Q: What does transition-state theory on RPBE give for a single Ru adatom on S-covered Cu(111) (θ_S = 0.25 ML) (remark: not checked against measurements; functionals disagree on its spin; the added element's arrangement is assumed; the prefactor is assumed, and may be tenfold off)?
A: The adatom hop rate per path along the easy diffusion direction at 25 °C is 0.28 s⁻¹, the adatom hop rate per path along the easy diffusion direction at 100 °C is 170 s⁻¹, the adatom hop rate per path along the easy diffusion direction at 250 °C is 270000 s⁻¹ and the adatom hop rate per path along the easy diffusion direction at 400 °C is 1.7e+07 s⁻¹.

Task: estimate the transition-state theory on PBEsol with r2SCAN+rVV10's prefactor result for a single Mo adatom on W(110) with Cu in a quarter of its top layer (remark: not checked against measurements; the added element's arrangement is assumed).
Answer: adatom hop rate per path along the easy diffusion direction at 25 °C 1.3e-05 s⁻¹, adatom hop rate per path along the easy diffusion direction at 100 °C 0.037 s⁻¹, adatom hop rate per path along the easy diffusion direction at 250 °C 330 s⁻¹ and adatom hop rate per path along the easy diffusion direction at 400 °C 51000 s⁻¹

Q: What does transition-state theory on rev-vdW-DF2 with r2SCAN+rVV10's prefactor give for a single Ag adatom on Si(100)-(2×1), with one H on each dimer atom (remark: the same calculation in r2SCAN+rVV10 missed its lab check on barriers; it lies within the top layers, so is no ordinary adatom)?
A: The adatom hop rate per path along the easy diffusion direction at 25 °C is 3.3e+10 s⁻¹.

Q: What does transition-state theory on r2SCAN+rVV10 with PBEsol's prefactor give for a molybdenum adatom on titanium (0001) (remark: this method missed its lab check on barriers; functionals disagree on its spin; only a scale, as the barrier is under 3 kT)?
A: The adatom hop rate per path along the easy diffusion direction at 25 °C is 2.2e+11 s⁻¹, the adatom hop rate per path along the easy diffusion direction at 100 °C is 3.4e+11 s⁻¹, the adatom hop rate per path along the easy diffusion direction at 250 °C is 5.4e+11 s⁻¹ and the adatom hop rate per path along the easy diffusion direction at 400 °C is 7e+11 s⁻¹.

Q: What does transition-state theory on RPBE with r2SCAN+rVV10's prefactor give for a sulfur adatom on ruthenium (0001) (remark: the same calculation in r2SCAN+rVV10 missed its lab check on barriers)?
A: The adatom hop rate per path along the easy diffusion direction at 25 °C is 92000 s⁻¹, the adatom hop rate per path along the easy diffusion direction at 100 °C is 3.4e+06 s⁻¹, the adatom hop rate per path along the easy diffusion direction at 250 °C is 2.1e+08 s⁻¹ and the adatom hop rate per path along the easy diffusion direction at 400 °C is 2.1e+09 s⁻¹.

Q: What does transition-state theory on RPBE give for a single Ni self-adatom on Ni(111) under 1.5% biaxial compression (remark: not checked against measurements)?
A: The adatom hop rate per path along the easy diffusion direction at 25 °C is 6.6e+10 s⁻¹.

Q: What does transition-state theory on r2SCAN+rVV10 give for a single Mo adatom on Ta(110) under 3% of biaxial tension (remark: not checked against measurements; the program warned about an electronic state)?
A: The adatom hop rate per path along the easy diffusion direction at 25 °C is 0.74 s⁻¹, the adatom hop rate per path along the easy diffusion direction at 100 °C is 270 s⁻¹, the adatom hop rate per path along the easy diffusion direction at 250 °C is 220000 s⁻¹ and the adatom hop rate per path along the easy diffusion direction at 400 °C is 9.2e+06 s⁻¹.

Q: What does transition-state theory on PBEsol with r2SCAN+rVV10's prefactor give for an isolated Ru adatom on strained Ir(111) (in-plane ε_xx = ε_yy = −1.5%) (remark: not checked against measurements)?
A: The adatom hop rate per path along the easy diffusion direction at 25 °C is 6e+07 s⁻¹, the adatom hop rate per path along the easy diffusion direction at 100 °C is 4.9e+08 s⁻¹, the adatom hop rate per path along the easy diffusion direction at 250 °C is 5.4e+09 s⁻¹ and the adatom hop rate per path along the easy diffusion direction at 400 °C is 2e+10 s⁻¹.

Q: What does transition-state theory on r2SCAN+rVV10 give for a single W adatom on Mo(110) with Si in a quarter of its top layer (remark: not checked against measurements; the added element's arrangement is assumed)?
A: The adatom hop rate per path along the easy diffusion direction at 25 °C is 7.2e-07 s⁻¹, the adatom hop rate per path along the easy diffusion direction at 100 °C is 0.0040 s⁻¹, the adatom hop rate per path along the easy diffusion direction at 250 °C is 75 s⁻¹ and the adatom hop rate per path along the easy diffusion direction at 400 °C is 17000 s⁻¹.

Q: What does transition-state theory on RPBE give for an aluminum adatom on cobalt (0001) (remark: the same calculation in r2SCAN+rVV10 missed its lab check on barriers; only a scale, as the barrier is under 3 kT)?
A: The adatom hop rate per path along the easy diffusion direction at 25 °C is 4.7e+11 s⁻¹, the adatom hop rate per path along the easy diffusion direction at 100 °C is 6.4e+11 s⁻¹, the adatom hop rate per path along the easy diffusion direction at 250 °C is 8.9e+11 s⁻¹ and the adatom hop rate per path along the easy diffusion direction at 400 °C is 1.1e+12 s⁻¹.

Task: estimate the transition-state theory on RPBE with rev-vdW-DF2's prefactor result for a lone Al adatom on Ti-terminated TiN(111) with nothing else adsorbed (remark: the same calculation in r2SCAN+rVV10 missed its lab check on barriers; the program warned about an electronic state; the slab's magnetism may be an artefact; only a scale, as the barrier is under 3 kT).
Answer: adatom hop rate per path along the easy diffusion direction at 400 °C 2.3e+11 s⁻¹

Q: What does transition-state theory on r2SCAN+rVV10 give for the Ru monomer on monolayer MoS2 (remark: this method missed its lab check on barriers)?
A: The adatom hop rate per path along the easy diffusion direction at 25 °C is 0.011 s⁻¹, the adatom hop rate per path along the easy diffusion direction at 100 °C is 9.9 s⁻¹, the adatom hop rate per path along the easy diffusion direction at 250 °C is 24000 s⁻¹ and the adatom hop rate per path along the easy diffusion direction at 400 °C is 1.8e+06 s⁻¹.

Q: What does transition-state theory on r2SCAN+rVV10 give for a bismuth adatom on silver (111) (remark: this method missed its lab check on barriers; only a scale, as the barrier is under 3 kT)?
A: The adatom hop rate per path along the easy diffusion direction at 25 °C is 1.3e+11 s⁻¹, the adatom hop rate per path along the easy diffusion direction at 100 °C is 2e+11 s⁻¹, the adatom hop rate per path along the easy diffusion direction at 250 °C is 3.3e+11 s⁻¹ and the adatom hop rate per path along the easy diffusion direction at 400 °C is 4.4e+11 s⁻¹.

Q: What does transition-state theory on RPBE with PBEsol's prefactor give for an isolated Rh adatom on Rh(111) with 0.25 ML of Co substituted into the surface layer (remark: not checked against measurements; the added element's arrangement is assumed)?
A: The adatom hop rate per path along the easy diffusion direction at 25 °C is 450000 s⁻¹, the adatom hop rate per path along the easy diffusion direction at 100 °C is 9.9e+06 s⁻¹, the adatom hop rate per path along the easy diffusion direction at 250 °C is 3.4e+08 s⁻¹ and the adatom hop rate per path along the easy diffusion direction at 400 °C is 2.4e+09 s⁻¹.

Task: estimate the transition-state theory on RPBE with r2SCAN+rVV10's prefactor result for a molybdenum adatom on niobium (100) (remark: the same calculation in r2SCAN+rVV10 missed its lab check on barriers; the saddle is unconfirmed).
Answer: adatom hop rate per path along the easy diffusion direction at 25 °C 6.2e-09 s⁻¹, adatom hop rate per path along the easy diffusion direction at 100 °C 9.8e-05 s⁻¹, adatom hop rate per path along the easy diffusion direction at 250 °C 6.0 s⁻¹ and adatom hop rate per path along the easy diffusion direction at 400 °C 2700 s⁻¹

Q: What does transition-state theory on PBEsol with r2SCAN+rVV10's prefactor give for a single Rh adatom on bare InP(110) (remark: the same calculation in r2SCAN+rVV10 missed its lab check on barriers; it lies within the top layers, so is no ordinary adatom)?
A: The adatom hop rate per path along the easy diffusion direction at 25 °C is 480 s⁻¹, the adatom hop rate per path along the easy diffusion direction at 100 °C is 42000 s⁻¹, the adatom hop rate per path along the easy diffusion direction at 250 °C is 6.9e+06 s⁻¹ and the adatom hop rate per path along the easy diffusion direction at 400 °C is 1.2e+08 s⁻¹.